Sc3SiC (Pm-3m), Ge substituting for Si, 1 in 7 by HSE06 -> substitution energy -0.34 eV
trigonal Cs3As2Cl9 (P-3m1), point defect Rb_Cs (site 2 of 2), site fraction 1/6 by PBEsol -> substitution energy 0.22 eV
tetragonal Mg2TaPd9 (P4/mmm), point defect Cd_Mg, site fraction 1/8 by r2SCAN+SOC (remark: doubtful: it includes the strain energy of another functional's geometry) -> substitution energy 0.70 eV
hexagonal Hf2S (P63/mmc), point defect Ir_Hf, site fraction 1/16 by HSE06 (remark: doubtful: it includes the strain energy of another functional's geometry) -> substitution energy 0.82 eV
GeSi4O10 (Cm), S substituting for O (site 3 of 7), 1 in 20 by r2SCAN+D3(BJ) -> substitution energy 3.46 eV
CsBiO2 (C2/c), Sb substituting for Bi, 1 in 8 by WC (remark: doubtful: it includes the strain energy of another functional's geometry) -> substitution energy -0.55 eV
NiAs-type AlAs (P63/mmc), point defect Zr_Al, site fraction 1/18 by LDA (remark: doubtful: it includes the strain energy of another functional's geometry) -> substitution energy -1.27 eV
In2Ga6P7As (R3m), Si substituting for Ga (site 5 of 6), 1 in 18 by r2SCAN+D3(BJ) -> substitution energy 1.67 eV